DFT results

Calculations on ZnSc11N12 [Cmmm] with GGA-PBEsol yield a crystal density of 4.55 g/cm³, an energy above the convex hull of competing phases of 65 meV atom⁻¹ and a DOS at the Fermi level of 0.21 per eV per atom.

With r2SCAN meta-GGA, we obtain for KNbMo2Se6 [P-62m] a crystal density of 5.16 g/cm³, an energy above the convex hull of competing phases of -35 meV atom⁻¹ and an E_coh of 4.37 eV/atom.

With r2SCAN meta-GGA, we obtain for W35C37 [Cm] a crystal density of 15.23 g/cm³, an energy above the convex hull of competing phases of 102 meV atom⁻¹, an E_coh of 7.86 eV/atom and a DOS at the Fermi level of 0.10 per eV per atom.

Calculations on ZrAl4C4 [P-3m1] with r2SCAN meta-GGA yield a crystal density of 3.86 g/cm³, an energy above the convex hull of competing phases of 20 meV atom⁻¹, an E_coh of 6.00 eV/atom and a DOS at the Fermi level of 0.08 per eV per atom.

With r2SCAN+rVV10, we obtain for Tl3Ga3SiSe8 [P-42c] a crystal density of 6.10 g/cm³, an energy above the convex hull of competing phases of 0 meV atom⁻¹ and an E_coh of 3.49 eV/atom.

Calculations on MnFeSi [Pnma] with r2SCAN meta-GGA yield a crystal density of 6.28 g/cm³, an energy above the convex hull of competing phases of -24 meV atom⁻¹, an E_coh of 4.54 eV/atom and a DOS at the Fermi level of 0.29 per eV per atom.

Calculations on MgIr [P63/mmc] with r2SCAN meta-GGA yield a crystal density of 10.82 g/cm³, an energy above the convex hull of competing phases of 150 meV atom⁻¹, an E_coh of 4.67 eV/atom and a DOS at the Fermi level of 0.74 per eV per atom.

Calculations on Ca11ThC24 [Pm] with r2SCANh yield a crystal density of 2.77 g/cm³ and an energy above the convex hull of competing phases of 106 meV atom⁻¹.

With r2SCAN meta-GGA, we obtain for PbYIn9Hf(BO3)12 [P3] a crystal density of 5.58 g/cm³ and an E_coh of 5.96 eV/atom.

With r2SCAN meta-GGA, we obtain for MgPt4Sn7 [P-43m] a crystal density of 10.25 g/cm³, an energy above the convex hull of competing phases of 1 meV atom⁻¹, an E_coh of 4.47 eV/atom and a DOS at the Fermi level of 0.33 per eV per atom.

With r2SCAN meta-GGA, we obtain for GaZr2TaO8 [I-4] a crystal density of 7.17 g/cm³, an energy above the convex hull of competing phases of 21 meV atom⁻¹ and an E_coh of 6.94 eV/atom.

Calculations on La3Bi5O8I8 [Cmm2] with r2SCAN+rVV10 yield a crystal density of 7.14 g/cm³, an energy above the convex hull of competing phases of 2 meV atom⁻¹ and an E_coh of 4.34 eV/atom.

With r2SCAN meta-GGA, we obtain for HfTi2Al [Cmcm] a crystal density of 6.99 g/cm³, an E_coh of 5.10 eV/atom and a DOS at the Fermi level of 0.356 per eV per atom.

With r2SCAN meta-GGA, we obtain for CuAg5In2 [P4/mmm] a crystal density of 9.81 g/cm³, an energy above the convex hull of competing phases of 51 meV atom⁻¹, an E_coh of 2.88 eV/atom and a DOS at the Fermi level of 0.29 per eV per atom.

With r2SCANh, we obtain for AgMg23Cd7InO32 [Cm] a crystal density of 4.21 g/cm³.

With r2SCAN meta-GGA, we obtain for Cs3RbTlAl3S8 [Cc] a crystal density of 3.67 g/cm³, an energy above the convex hull of competing phases of 11 meV atom⁻¹ and an E_coh of 3.81 eV/atom.

Calculations on RuO4 [C2/c] with optB86b-vdW yield a crystal density of 3.55 g/cm³ and an energy above the convex hull of competing phases of 16 meV atom⁻¹. When it is measured, the density is 3.29 g/cm³ (monoclinic, 298 K).

With r2SCAN+rVV10, we obtain for K3Mg2F7 [I4/mmm] a crystal density of 3.04 g/cm³, an energy above the convex hull of competing phases of -1 meV atom⁻¹ and an E_coh of 4.57 eV/atom.

With r2SCAN meta-GGA, we obtain for Ti4Hg2TlC3 [R3m] a crystal density of 9.20 g/cm³, an E_coh of 5.10 eV/atom and a DOS at the Fermi level of 0.443 per eV per atom.

Calculations on Ca3Au [Pnma] with r2SCAN meta-GGA yield a crystal density of 4.00 g/cm³, an energy above the convex hull of competing phases of 1 meV atom⁻¹, an E_coh of 2.92 eV/atom and a DOS at the Fermi level of 0.87 per eV per atom.

With r2SCAN meta-GGA, we obtain for Zr2Pt2N [P-3m1] a crystal density of 11.92 g/cm³, an energy above the convex hull of competing phases of 354 meV atom⁻¹, an E_coh of 6.63 eV/atom and a DOS at the Fermi level of 0.59 per eV per atom.

With r2SCAN+rVV10, we obtain for Pt6CuPb [Fm-3m] a crystal density of 19.12 g/cm³, an E_coh of 5.57 eV/atom and a DOS at the Fermi level of 0.846 per eV per atom.

Calculations on BiScS3 [Fddd] with r2SCAN+rVV10 yield a crystal density of 4.63 g/cm³, an energy above the convex hull of competing phases of 35 meV atom⁻¹ and an E_coh of 4.50 eV/atom.

With r2SCAN meta-GGA, we obtain for InPO4 [I41/a] a crystal density of 5.72 g/cm³ and an E_coh of 5.03 eV/atom. Experimentally, InPO4 (Cmcm) has a density of 4.9 g/cm³.

Calculations on Bi4RuNb11O36 [P-1] with r2SCAN meta-GGA yield a crystal density of 6.33 g/cm³, an energy above the convex hull of competing phases of 20 meV atom⁻¹ and an E_coh of 6.10 eV/atom.

Calculations on LiMg2Al2PTe4 [C2] with r2SCAN meta-GGA yield a crystal density of 3.73 g/cm³, an energy above the convex hull of competing phases of 54 meV atom⁻¹ and an E_coh of 3.33 eV/atom.

With r2SCAN meta-GGA, we obtain for B-site ordered inverse spinel NiFe2O4 [P4122] a crystal density of 5.44 g/cm³, an energy above the convex hull of competing phases of -46 meV atom⁻¹ and an E_coh of 5.19 eV/atom. In the lab, NiFe2O4 (spinel, Fd-3m) shows a density of 5.38 g/cm³ (298 K).

With GGA-PBEsol, we obtain for BaThW4Si4C2 [P4/mmm] a crystal density of 10.48 g/cm³, an energy above the convex hull of competing phases of 77 meV atom⁻¹ and a DOS at the Fermi level of 0.42 per eV per atom.

With r2SCAN meta-GGA, we obtain for Zr35Ru [P-6m2] a crystal density of 6.57 g/cm³, an energy above the convex hull of competing phases of 71 meV atom⁻¹, an E_coh of 5.68 eV/atom and a DOS at the Fermi level of 0.99 per eV per atom.

Calculations on RbNbMo2Se6 [P-62m] with r2SCAN+rVV10 yield a crystal density of 5.37 g/cm³, an energy above the convex hull of competing phases of -26 meV atom⁻¹ and an E_coh of 4.58 eV/atom.

Calculations on HfZrN [P3m1] with r2SCAN meta-GGA yield a crystal density of 9.85 g/cm³, an energy above the convex hull of competing phases of 20 meV atom⁻¹, an E_coh of 6.96 eV/atom and a DOS at the Fermi level of 0.82 per eV per atom.

Calculations on Zn2Be5O7 [C2] with r2SCAN meta-GGA yield a crystal density of 4.25 g/cm³, an energy above the convex hull of competing phases of 69 meV atom⁻¹ and an E_coh of 5.51 eV/atom.